Simulation summary

Formula & Symmetry & Theory & Result \\
\hline
Ho$_6$CoBi$_2$ & P$\bar{6}$2m & r2SCAN+rVV10 & Ho 5d orbital occupancy per atom 2.1; barycentre of the filled part of the Ho 5d band referenced to the Fermi energy -1.69 eV; Co 3d orbital occupancy per atom 7.8; barycentre of the filled part of the Co 3d band referenced to the Fermi energy -1.76 eV; Bi 6s orbital occupancy per atom 1.6; barycentre of the filled part of the Bi 6s band referenced to the Fermi energy -11.42 eV \\
rhombohedral Tl(NO$_3$)$_3$·3H$_2$O & R$\bar{3}$, #148 & r2SCAN+rVV10 & H 1s orbital occupancy per atom 0.4; occupied H 1s band center relative to the valence band maximum -6.91 eV; O 2p orbital occupancy per atom 4.6; occupied O 2p band center relative to the valence band maximum -3.28 eV \\
tetragonal ZrCrCeO$_6$ & P4$_2$nm, #102 & r2SCAN+U & Ce 5d orbital occupancy per atom 1.4; occupied Ce 5d band center relative to the valence band maximum -3.34 eV; Ce 4f orbital occupancy per atom 0.9; occupied Ce 4f band center relative to the valence band maximum -1.59 eV; Cr 3d orbital occupancy per atom 3.9; occupied Cr 3d band center relative to the valence band maximum -2.88 eV \\
monoclinic Au$_8$MgGe$_2$ & C2/m, #12 & r2SCAN meta-GGA & Au 5d orbital occupancy per atom 9.7; barycentre of the filled part of the Au 5d band referenced to the Fermi energy -4.70 eV; Ge 4s orbital occupancy per atom 1.7; barycentre of the filled part of the Ge 4s band referenced to the Fermi energy -8.37 eV; Ge 4p orbital occupancy per atom 2.8; barycentre of the filled part of the Ge 4p band referenced to the Fermi energy -4.09 eV \\
PrRu2B2 & Fddd & r2SCAN meta-GGA & Pr 5d orbital occupancy per atom 1.9; barycentre of the filled part of the Pr 5d band referenced to the Fermi energy -2.55 eV; Ru 4d orbital occupancy per atom 7.2; barycentre of the filled part of the Ru 4d band referenced to the Fermi energy -2.56 eV; B 2p orbital occupancy per atom 2.3; barycentre of the filled part of the B 2p band referenced to the Fermi energy -3.14 eV \\
monoclinic PmPr$_2$K$_3$O$_6$ & C2/m, #12 & r2SCAN meta-GGA & O 2p orbital occupancy per atom 5.0; occupied O 2p band center relative to the valence band maximum -0.87 eV \\
monoclinic CuBiCsBr$_5$ & C2/c, #15 & r2SCAN+rVV10 & Cs 5p orbital occupancy per atom 6.0; occupied Cs 5p band center relative to the valence band maximum -7.93 eV; Bi 6s orbital occupancy per atom 2.0; occupied Bi 6s band center relative to the valence band maximum -10.78 eV; Bi 6p orbital occupancy per atom 2.0; Cu 3d orbital occupancy per atom 9.8 \\
Cu6InO8 & Fm-3m & r2SCAN meta-GGA & O 2p orbital occupancy per atom 5.0; barycentre of the filled part of the O 2p band referenced to the Fermi energy -4.26 eV \\
rhombohedral KTlB$_2$H$_8$ & R$\bar{3}$m, #166 & r2SCAN meta-GGA & B 2p orbital occupancy per atom 2.8; occupied B 2p band center relative to the valence band maximum -1.48 eV; H 1s orbital occupancy per atom 1.0; occupied H 1s band center relative to the valence band maximum -2.72 eV \\
tetragonal Mo$_4$VTi & P4/mmm, #123 & r2SCAN meta-GGA & Ti 3d orbital occupancy per atom 2.8; barycentre of the filled part of the Ti 3d band referenced to the Fermi energy -1.51 eV; V 3d orbital occupancy per atom 3.8; barycentre of the filled part of the V 3d band referenced to the Fermi energy -1.74 eV; Mo 4d orbital occupancy per atom 5.3; barycentre of the filled part of the Mo 4d band referenced to the Fermi energy -2.25 eV \\
monoclinic Zn$_2$AgNaBr$_6$ & C2/c, #15 & r2SCAN+rVV10 & Ag 4d orbital occupancy per atom 9.9; occupied Ag 4d band center relative to the valence band maximum -1.96 eV; Zn 3d orbital occupancy per atom 10; occupied Zn 3d band center relative to the valence band maximum -6.38 eV; Br 4p orbital occupancy per atom 5.6; occupied Br 4p band center relative to the valence band maximum -2.37 eV \\
KTlCdF4 & I4mm & r2SCAN meta-GGA & K 3p orbital occupancy per atom 6.0; occupied K 3p band center relative to the valence band maximum -11.04 eV; Tl 6s orbital occupancy per atom 1.9; occupied Tl 6s band center relative to the valence band maximum -2.25 eV; Tl 6p orbital occupancy per atom 0.4; occupied Tl 6p band center relative to the valence band maximum -2.43 eV \\